formula & system & method & remark & shortest bond from adsorbate Cl to surface Zr [Å] & shortest bond from adsorbate B to surface O [Å] & largest change in B-Cl bond length on adsorption [Å] \\
\hline
BCl$_3$ adsorbed on fluorinated monoclinic ZrO$_2$(001) with 7.5 bridging F per nm² & coverage 0.93 per nm², intact & r²SCAN+rVV10 & partly dissociated, with a bond stretched by over 18% & 2.59 & 1.45 & 0.354 \\